DFT results

## amorphous SiO₂ surface with an OH density of 4.1 nm⁻², MoO2Cl2 adsorbed on a full inhibitor layer of (3-aminopropyl)triethoxysilane (bound by APTES + H* → SiC7H18NO2* + C2H6O; 1.4 per nm²), slab cell with a surface area of 1.45 nm²
transition-state theory on r2SCAN+rVV10 results
remark: not checked against measurements; one patch of a glass that a learned potential made; the slab has a lower form; with estimated vibrations
activation energy for molecular desorption from the Arrhenius equation at 400 °C: 0.91 eV
log10 of the frequency factor for molecular desorption in s⁻¹ at 400 °C: 18.4
250 °C rate constant for desorption as the intact molecule, as log10(k/s⁻¹): 9.6
400 °C rate constant for desorption as the intact molecule, as log10(k/s⁻¹): 11.5
550 °C rate constant for desorption as the intact molecule, as log10(k/s⁻¹): 12.8

## bare Cu(111) surface, pyridine adsorbed, slab cell with a surface area of 0.88 nm²
transition-state theory on r2SCAN+rVV10 results
activation energy for molecular desorption from the Arrhenius equation at 250 °C: 0.86 eV
log10 of the frequency factor for molecular desorption in s⁻¹ at 250 °C: 16.4
150 °C rate constant for desorption as the intact molecule, as log10(k/s⁻¹): 6.1
250 °C rate constant for desorption as the intact molecule, as log10(k/s⁻¹): 8.1
350 °C rate constant for desorption as the intact molecule, as log10(k/s⁻¹): 9.4
450 °C rate constant for desorption as the intact molecule, as log10(k/s⁻¹): 10.4

## clean p(2×2)-reconstructed Si₀.₅Ge₀.₅(100) surface with asymmetric dimers, GeCl4 adsorbed, slab cell with a surface area of 1.22 nm²
transition-state theory on optB88-vdW//r2SCAN+rVV10 results
remark: not checked against measurements; one random arrangement of the alloy
activation energy for molecular desorption from the Arrhenius equation at 250 °C: 0.48 eV
150 °C rate constant for desorption as the intact molecule, as log10(k/s⁻¹): 10.0
250 °C rate constant for desorption as the intact molecule, as log10(k/s⁻¹): 11.1
350 °C rate constant for desorption as the intact molecule, as log10(k/s⁻¹): 11.9
450 °C rate constant for desorption as the intact molecule, as log10(k/s⁻¹): 12.4

## pristine TiN(100), MoO2Br2 adsorbed on a full inhibitor layer of aniline (bound by aniline → C6H6N* + ½ H2; 4.5 per nm²), less one molecule per cell,, slab cell with a surface area of 1.78 nm²
transition-state theory on rev-vdW-DF2//r2SCAN+rVV10 results
remark: not checked against measurements; with estimated vibrations
activation energy for molecular desorption from the Arrhenius equation at 400 °C: 3.32 eV
250 °C rate constant for desorption as the intact molecule, as log10(k/s⁻¹): -12.9
400 °C rate constant for desorption as the intact molecule, as log10(k/s⁻¹): -5.8
550 °C rate constant for desorption as the intact molecule, as log10(k/s⁻¹): -1.2

## amorphous HfO₂ surface with an OH density of 6.7 nm⁻², methoxo(methyl)bis(methylcyclopentadienyl)hafnium adsorbed, slab cell with a surface area of 1.19 nm²
transition-state theory on HSE06-D3(BJ)//r2SCAN+rVV10 results
remark: not checked against measurements; one patch of a glass that a learned potential made
activation energy for molecular desorption from the Arrhenius equation at 250 °C: 1.76 eV
150 °C rate constant for desorption as the intact molecule, as log10(k/s⁻¹): -1.7
250 °C rate constant for desorption as the intact molecule, as log10(k/s⁻¹): 2.4
350 °C rate constant for desorption as the intact molecule, as log10(k/s⁻¹): 5.1
450 °C rate constant for desorption as the intact molecule, as log10(k/s⁻¹): 7.0

## bare W(110), MoCl5 adsorbed on a full inhibitor layer of HCOOH (bound by HCOOH → CHO2* + ½ H2; 7.4 per nm²), less one molecule per cell,, 1.48 nm² cell
transition-state theory on r2SCAN+rVV10 results
remark: not checked against measurements; with estimated vibrations
activation energy for molecular desorption from the Arrhenius equation at 400 °C: 2.22 eV
log10 of the frequency factor for molecular desorption in s⁻¹ at 400 °C: 18.7
250 °C rate constant for desorption as the intact molecule, as log10(k/s⁻¹): -2.8
400 °C rate constant for desorption as the intact molecule, as log10(k/s⁻¹): 2.0
550 °C rate constant for desorption as the intact molecule, as log10(k/s⁻¹): 5.0

## bare Mo(110) surface, MoOCl4 adsorbed on a full inhibitor layer of (dimethylamino)trimethylsilane (bound by SiMe3(NMe2) → SiC5H14N* + ½ H2; 2.0 per nm²), slab cell with a surface area of 1.54 nm²
transition-state theory on r2SCAN+rVV10 results
remark: not checked against measurements; the inhibitors move aside, over an unknown barrier; with estimated vibrations
activation energy for molecular desorption from the Arrhenius equation at 400 °C: 3.32 eV
log10 of the frequency factor for molecular desorption in s⁻¹ at 400 °C: 17.6
250 °C rate constant for desorption as the intact molecule, as log10(k/s⁻¹): -14.4
400 °C rate constant for desorption as the intact molecule, as log10(k/s⁻¹): -7.3
550 °C rate constant for desorption as the intact molecule, as log10(k/s⁻¹): -2.8

## bare Ru(0001), methoxo(methyl)bis(methylcyclopentadienyl)hafnium adsorbed on a full inhibitor layer of aniline (bound by aniline → C6H6N* + ½ H2; 1.9 per nm²), 1.57 nm² cell
transition-state theory on r2SCAN+rVV10 results
remark: not checked against measurements; with estimated vibrations
activation energy for molecular desorption from the Arrhenius equation at 250 °C: 1.00 eV
log10 of the frequency factor for molecular desorption in s⁻¹ at 250 °C: 18.8
150 °C rate constant for desorption as the intact molecule, as log10(k/s⁻¹): 6.8
250 °C rate constant for desorption as the intact molecule, as log10(k/s⁻¹): 9.1
350 °C rate constant for desorption as the intact molecule, as log10(k/s⁻¹): 10.7

## amorphous Ta2O5 with 4.7 OH per nm², MoCl5 adsorbed on a full inhibitor layer of acetic acid (bound by AcOH + OH* → C2H3O2* + H2O; 3.9 per nm²), less one molecule per cell,, 1.27 nm² cell
transition-state theory on rev-vdW-DF2//r2SCAN+rVV10 results
remark: not checked against measurements; one patch of a glass that a learned potential made; the slab has a lower form; with estimated vibrations
activation energy for molecular desorption from the Arrhenius equation at 400 °C: 1.41 eV
250 °C rate constant for desorption as the intact molecule, as log10(k/s⁻¹): 3.7
400 °C rate constant for desorption as the intact molecule, as log10(k/s⁻¹): 6.7
550 °C rate constant for desorption as the intact molecule, as log10(k/s⁻¹): 8.6

## amorphous Si₃N₄ surface with 4.3 NH₂ nm⁻² and 4.3 NH nm⁻², bis(ethylbenzene)molybdenum adsorbed on a full inhibitor layer of butanal (bound by butanal → C4H8O*; 0.9 per nm²), slab cell with a surface area of 1.16 nm²
transition-state theory on ωB97M-V//r2SCAN+rVV10 results
remark: not checked against measurements; crowded by its periodic images; one patch of a glass that a learned potential made; the slab has a lower form; with estimated vibrations
activation energy for molecular desorption from the Arrhenius equation at 250 °C: 1.19 eV
150 °C rate constant for desorption as the intact molecule, as log10(k/s⁻¹): 4.2
250 °C rate constant for desorption as the intact molecule, as log10(k/s⁻¹): 6.9
350 °C rate constant for desorption as the intact molecule, as log10(k/s⁻¹): 8.8

## amorphous Al₂O₃ surface with an OH density of 7.2 nm⁻², Mo(CO)6 adsorbed on a full inhibitor layer of isopropanol (bound by iPrOH + OH* → C3H7O* + H2O; 3.6 per nm²), less one molecule per cell,, slab cell with a surface area of 1.11 nm²
transition-state theory on HSE06-D3(BJ)//r2SCAN+rVV10 results
remark: not checked against measurements; one patch of a glass that a learned potential made; the slab has a lower form; with estimated vibrations
activation energy for molecular desorption from the Arrhenius equation at 250 °C: 0.58 eV
150 °C rate constant for desorption as the intact molecule, as log10(k/s⁻¹): 9.5
250 °C rate constant for desorption as the intact molecule, as log10(k/s⁻¹): 10.9
350 °C rate constant for desorption as the intact molecule, as log10(k/s⁻¹): 11.7

## amorphous TiO₂ surface with an OH density of 4.1 nm⁻², MoO2Cl2 adsorbed on a full inhibitor layer of 3-hexyne (bound by hexyne + H* → C6H11*; 2.7 per nm²), less one molecule per cell,, slab cell with a surface area of 1.46 nm²
transition-state theory on optB88-vdW//r2SCAN+rVV10 results
remark: not checked against measurements; one patch of a glass that a learned potential made; with estimated vibrations
activation energy for molecular desorption from the Arrhenius equation at 400 °C: 0.98 eV
250 °C rate constant for desorption as the intact molecule, as log10(k/s⁻¹): 8.1
400 °C rate constant for desorption as the intact molecule, as log10(k/s⁻¹): 10.2
550 °C rate constant for desorption as the intact molecule, as log10(k/s⁻¹): 11.6

## clean Ge(100)-p(2×2) with buckled dimers, B2H6 adsorbed, slab cell with a surface area of 1.28 nm²
transition-state theory on r2SCAN+rVV10 results
activation energy for molecular desorption from the Arrhenius equation at 250 °C: 0.29 eV
log10 of the frequency factor for molecular desorption in s⁻¹ at 250 °C: 14.8
150 °C rate constant for desorption as the intact molecule, as log10(k/s⁻¹): 11.3
250 °C rate constant for desorption as the intact molecule, as log10(k/s⁻¹): 12.0
350 °C rate constant for desorption as the intact molecule, as log10(k/s⁻¹): 12.4
450 °C rate constant for desorption as the intact molecule, as log10(k/s⁻¹): 12.7